We ran MACE-MPA-0 (machine-learned potential) on SnPbS2 [R-3m] and found that its formation enthalpy is -0.47 eV/atom. We ran r²SCAN+rVV10 on In4SbPBi2 [I-4] ((001) in-plane biaxial strain of +3%) and found that its mean atomic volume is 34.3 Å^3/atom.